LDA run on hexagonal Mg2Ni, -2% [0001] uniaxial strain finished: theoretical energy band gap = 0.00 eV
PBEsol run on Na2O (Pn-3m), with the lattice vectors of Ag2O finished: minimum optical phonon frequency ω_min at the Γ point (imaginary modes negative) = -152.2 1/cm